{"compound": "ScK2SbTe2S2", "space_group": "No. 10", "method": "vdW-DF2", "remark": "doubtful: it includes the strain energy of another functional's geometry", "energy relative to the composition-weighted average of K2ScSbTe4 and K2ScSbS4 in their P2/m forms [meV per atom]": 86.48}